Computed values

compound & symmetry & theory & result \\
\hline
NiYRbS3 & P21/m, monoclinic & r²SCAN+rVV10 & mean energy of the filled sulfur 3p states measured from the valence band edge -2.48 eV \\
Cs2Pb2SeS2 & C2/m & r²SCAN+rVV10 & mean energy of the filled selenium 4p states measured from the valence band edge -1.35 eV; S 3p orbital occupancy per atom 4.9; mean energy of the filled sulfur 3p states measured from the valence band edge -1.90 eV \\
GaSrCsSe3 & Cmcm, orthorhombic & r²SCAN+rVV10 & mean energy of the filled selenium 4p states measured from the valence band edge -1.53 eV \\
CdAg2SiSe2S2 & C2, monoclinic & r²SCAN & mean energy of the filled selenium 4p states measured from the valence band edge -2.79 eV; S 3p orbital occupancy per atom 4.9; mean energy of the filled sulfur 3p states measured from the valence band edge -3.37 eV \\
BaAsSe2 & C2, monoclinic & r²SCAN+rVV10 & mean energy of the filled selenium 4p states measured from the valence band edge -1.93 eV \\
Ba2ZnZrSe5 & Cmc21 & r²SCAN+rVV10 & mean energy of the filled selenium 4p states measured from the valence band edge -1.94 eV \\
TcTlNaCl6 & P-31c, trigonal & r²SCAN+rVV10 & mean energy of the filled chlorine 3p states measured from the valence band edge -2.29 eV \\
Tl6Se2S & C2/m & r²SCAN+rVV10 & mean energy of the filled sulfur 3p states measured from the valence band edge -2.66 eV \\
Ba3Al2As4 & C2/c & r²SCAN+rVV10 & mean energy of the filled arsenic 4p states measured from the valence band edge -1.77 eV \\
In2NiBiS6 & P21/m, monoclinic & r²SCAN+rVV10 & mean energy of the filled indium 5s states measured from the valence band edge -6.17 eV; In 5p orbital occupancy per atom 1.6; S 3p orbital occupancy per atom 4.6; mean energy of the filled sulfur 3p states measured from the valence band edge -2.48 eV \\
PaPdS3 & P21/c, monoclinic & r²SCAN & mean energy of the filled sulfur 3p states measured from the valence band edge -3.70 eV \\
SnMnCu2TeSe3 & Cm, monoclinic & r²SCAN+rVV10 & mean energy of the filled selenium 4p states measured from the valence band edge -3.76 eV \\
VSnKSe4 & Pm, monoclinic & r²SCAN+rVV10 & mean energy of the filled vanadium 3d states measured from the valence band edge -1.50 eV; Se 4p orbital occupancy per atom 4.7; mean energy of the filled selenium 4p states measured from the valence band edge -2.28 eV \\
Ga2Ba5Se8 & Cmce, orthorhombic & r²SCAN+rVV10 & mean energy of the filled selenium 4p states measured from the valence band edge -1.55 eV \\
PbNa3K3I8 & R-3m, rhombohedral & r²SCAN+rVV10 & mean energy of the filled iodine 5p states measured from the valence band edge -1.16 eV \\
CdYKSe3 & Cmcm, orthorhombic & r²SCAN+rVV10 & mean energy of the filled selenium 4p states measured from the valence band edge -1.68 eV \\